Relaxed structures from a DFT study of the etch step *OH + *OH → *O + H2O(g) (H2O forming from OH and a neighbouring OH; once the site has reacted with 2 HBr) on bare NiO(100)

They can include metastable forms and reference structures, such as a clean host or a free molecule. Learned potentials proposed many of the starting structures, and made any amorphous part.

A slab (Br2Ni48O47), relaxed in r2SCAN+rVV10 with the first 32 atoms held:
97
Lattice="11.7369 0 0 0 11.7369 0 0 0 20" pbc="T T F"
O 1.479 1.464 6
O 4.413 1.464 6
O 7.348 1.464 6
O 10.282 1.464 6
Ni 0.016 2.931 6.016
Ni 2.951 2.931 6.016
Ni 5.885 2.931 6.016
Ni 8.819 2.931 6.016
O 1.479 4.398 6
O 4.413 4.398 6
O 7.348 4.398 6
O 10.282 4.398 6
Ni 0.016 5.865 6.016
Ni 2.951 5.865 6.016
Ni 5.885 5.865 6.016
Ni 8.819 5.865 6.016
O 1.479 7.332 6
O 4.413 7.332 6
O 7.348 7.332 6
O 10.282 7.332 6
Ni 0.016 8.799 6.016
Ni 2.951 8.799 6.016
Ni 5.885 8.799 6.016
Ni 8.819 8.799 6.016
O 1.479 10.266 6
O 4.413 10.266 6
O 7.348 10.266 6
O 10.282 10.266 6
Ni 0.016 11.733 6.016
Ni 2.951 11.733 6.016
Ni 5.885 11.733 6.016
Ni 8.819 11.733 6.016
Ni 4.401 1.457 8.046
Ni 10.275 1.466 8.024
O 8.784 2.942 8.043
Ni 1.444 4.384 8.018
Ni 4.402 7.338 8.048
O 8.783 11.723 8.044
Ni 1.444 1.466 8.06
Ni 7.335 1.46 8.053
O 5.861 2.932 8.052
O 0.024 2.97 8.08
O 2.915 2.969 8.085
Ni 4.403 4.401 8.061
Ni 7.334 4.4 8.053
Ni 10.276 4.375 8.089
O 0.023 5.836 8.102
O 2.899 5.835 8.101
O 5.862 5.87 8.056
O 8.807 5.864 8.06
Ni 1.461 7.336 8.066
Ni 7.338 7.332 8.057
Ni 10.264 7.333 8.052
O 2.934 8.794 8.055
O 5.866 8.795 8.054
O 8.799 8.794 8.053
O 11.733 8.791 8.056
Ni 1.457 10.277 8.065
Ni 4.398 10.265 8.055
Ni 7.335 10.263 8.053
Ni 10.272 10.275 8.063
O 2.942 11.731 8.052
O 5.864 11.729 8.051
O 11.732 11.721 8.071
O 10.153 1.448 9.972
O 1.526 1.476 10.039
O 4.414 1.444 10.091
O 7.301 1.456 10.105
Ni 3.007 2.854 10.122
Ni 5.87 2.928 10.095
Ni 8.766 2.925 10.086
O 4.398 4.404 10.109
O 7.311 4.399 10.115
O 10.237 4.397 10.143
Ni 2.998 5.946 10.139
Ni 5.872 5.866 10.098
Ni 8.772 5.854 10.107
Ni 11.628 5.929 10.144
O 1.449 7.337 10.108
O 7.322 7.334 10.117
O 4.404 7.353 10.098
O 10.24 7.351 10.101
Ni 2.909 8.822 10.098
Ni 5.859 8.808 10.098
Ni 8.778 8.808 10.1
Ni 11.714 8.83 10.101
O 10.237 10.249 10.109
O 1.458 10.258 10.116
O 4.393 10.264 10.114
O 7.315 10.261 10.112
Ni 2.907 11.717 10.098
Ni 5.858 11.723 10.096
Ni 8.778 11.723 10.096
Ni 11.706 0.006 10.25
Ni 11.616 2.669 10.469
Br 1.464 4.419 11.473
Br 11.589 1.128 12.543

A slab (Br2Ni48O47), relaxed in r2SCAN+rVV10 with the first 32 atoms held:
97
Lattice="11.7369 0 0 0 11.7369 0 0 0 20" pbc="T T F"
O 1.479 1.464 6
O 4.413 1.464 6
O 7.348 1.464 6
O 10.282 1.464 6
Ni 0.016 2.931 6.016
Ni 2.951 2.931 6.016
Ni 5.885 2.931 6.016
Ni 8.819 2.931 6.016
O 1.479 4.398 6
O 4.413 4.398 6
O 7.348 4.398 6
O 10.282 4.398 6
Ni 0.016 5.865 6.016
Ni 2.951 5.865 6.016
Ni 5.885 5.865 6.016
Ni 8.819 5.865 6.016
O 1.479 7.332 6
O 4.413 7.332 6
O 7.348 7.332 6
O 10.282 7.332 6
Ni 0.016 8.799 6.016
Ni 2.951 8.799 6.016
Ni 5.885 8.799 6.016
Ni 8.819 8.799 6.016
O 1.479 10.266 6
O 4.413 10.266 6
O 7.348 10.266 6
O 10.282 10.266 6
Ni 0.016 11.733 6.016
Ni 2.951 11.733 6.016
Ni 5.885 11.733 6.016
Ni 8.819 11.733 6.016
Ni 1.44 1.451 8.018
Ni 4.404 4.401 8.048
Ni 10.26 4.4 8.047
O 0.008 8.786 8.046
O 8.788 8.782 8.044
Ni 10.265 10.274 8.024
O 0.029 0.028 8.087
O 2.899 0.024 8.106
Ni 10.261 1.447 8.052
Ni 4.402 1.459 8.067
Ni 7.342 1.455 8.062
O 0.031 2.916 8.083
O 2.9 2.897 8.101
O 5.858 2.933 8.057
O 8.795 2.943 8.051
Ni 1.467 4.402 8.062
Ni 7.331 4.398 8.055
O 2.936 5.862 8.055
O 5.861 5.864 8.055
O 8.797 5.863 8.052
O 11.734 5.86 8.054
Ni 1.466 7.333 8.053
Ni 4.399 7.336 8.057
Ni 7.33 7.332 8.052
Ni 10.264 7.333 8.054
O 2.929 8.806 8.06
O 5.86 8.797 8.054
Ni 1.44 10.278 8.094
Ni 4.401 10.262 8.05
Ni 7.342 10.268 8.063
O 5.856 11.731 8.056
O 8.781 11.733 8.069
O 10.255 1.531 10.03
O 10.236 10.162 9.974
O 4.396 1.46 10.111
O 7.311 1.469 10.112
Ni 5.875 2.924 10.101
Ni 8.763 2.922 10.099
Ni 3.006 3.007 10.141
Ni 11.633 3.015 10.12
O 1.456 4.407 10.106
O 4.404 4.418 10.097
O 7.316 4.404 10.115
O 10.235 4.427 10.092
Ni 2.915 5.885 10.097
Ni 5.857 5.873 10.1
Ni 8.771 5.872 10.097
Ni 11.713 5.884 10.096
O 1.451 7.324 10.113
O 4.388 7.332 10.116
O 7.313 7.325 10.111
O 10.245 7.314 10.105
Ni 2.906 8.786 10.107
Ni 5.859 8.793 10.101
Ni 8.77 8.789 10.096
Ni 11.713 8.78 10.089
O 4.403 10.249 10.097
O 7.305 10.247 10.107
O 1.457 10.25 10.148
Ni 2.988 11.645 10.149
Ni 5.885 11.728 10.102
Ni 8.806 11.717 10.249
Ni 11.452 11.633 10.451
Br 1.466 1.485 11.465
Br 9.923 11.603 12.548
